| compound | space group | case | functional | result |
|---|---|---|---|---|
| (0001) AgAu₃ surface | P6₃/mmc | 4.8 Å thin film | r²SCAN | mean distance to the nearest neighbour 2.881 Å; distance between the film's outermost nuclei 2.497 Å; shortest distance between two atoms 2.879 Å |
| AlMn₂Si | - | thin (100)-oriented layer, around 8 Å in thickness, indices relative to the ordered structure's axes, outermost Al exchanged for In | GGA-PBEsol | mean distance to the nearest neighbour 2.488 Å; height between the outermost atoms 6.966 Å; distance from a replaced site to the nearest atom of the rest of the film 2.707 Å |
| (0 0 1) AuYSi surface | Pnma | 15.4 Å thin film | GGA-PBEsol | mean distance to the nearest neighbour 2.690 Å; distance between the film's outermost nuclei 14.30 Å; shortest distance between two atoms 2.538 Å |
| (1 0 0) MoNb₃CN₂ surface | Immm | 8.7 Å thin film | r²SCAN | mean distance to the nearest neighbour 2.120 Å; distance between the film's outermost nuclei 7.022 Å; shortest distance between two atoms 2.030 Å |
| (1 0 0) InTlF₃ surface | I4/mmm | 8.6 Å thin film | HSE06 | mean distance to the nearest neighbour 2.231 Å; distance between the film's outermost nuclei 7.015 Å; shortest distance between two atoms 2.003 Å |
| TiRu5Si4 | P4/mmm | (110) surface, 6.2 Å film | r²SCAN | mean distance to the nearest neighbour 2.483 Å; distance between the film's outermost nuclei 4.436 Å; shortest distance between two atoms 2.427 Å |
| (1 0 0) Au₃Pd₈ surface | C2/m | 8.5 Å thin film | r²SCAN | mean distance to the nearest neighbour 2.734 Å; distance between the film's outermost nuclei 7.872 Å; shortest distance between two atoms 2.677 Å |
| (0001) CoRu₃ surface | P6₃/mmc | 6.2 Å thin film | GGA-PBEsol | mean distance to the nearest neighbour 2.515 Å; distance between the film's outermost nuclei 4.083 Å; shortest distance between two atoms 2.465 Å |
| (1 1 0) InAgY₄ surface | P4/mmm | 7.5 Å thin film | r²SCAN | mean distance to the nearest neighbour 3.120 Å; distance between the film's outermost nuclei 5.157 Å; shortest distance between two atoms 3.009 Å |
| (0 1 0) TiSiGe surface | Fdd2 | 8.6 Å thin film | r²SCAN | mean distance to the nearest neighbour 2.529 Å; distance between the film's outermost nuclei 6.732 Å; shortest distance between two atoms 2.485 Å |
| SnMgP | - | thin (100)-oriented layer, around 9 Å in thickness, indices relative to the ordered structure's axes, outermost Mg exchanged for Ca | GGA-PBEsol | mean distance to the nearest neighbour 2.537 Å; height between the outermost atoms 7.336 Å; distance from a replaced site to the nearest atom of the rest of the film 2.695 Å |
| (11-20) NiPtSr₂O₆ surface | R-3 | 8.3 Å thin film | r²SCAN | mean distance to the nearest neighbour 2.000 Å; distance between the film's outermost nuclei 7.913 Å; shortest distance between two atoms 1.737 Å |